Calculated properties

r2SCAN+rVV10 gives the band of the Si-O stretch of OH bonded to Si (mixed with the motion of the slab's own bonds; bend of OH bonded to Si; 5 modes per cell) at the reacting site before the step O-Ru(C5H5)* + HCOOH → O-Ru(O2CH)* + CpH (earlier: RuCp2 binds at O-H and loses Cp as CpH) on α-cristobalite SiO2(101) slab bearing 4.9 single silanols (≡Si-OH) per square nanometer of surface (computational cell 1.6 nm² in area) (remark: such values missed their lab check in r2SCAN+rVV10) an intensity-weighted band centre (harmonic) of 919 1/cm and a ν̃_harm with H replaced by ²H of 909 1/cm.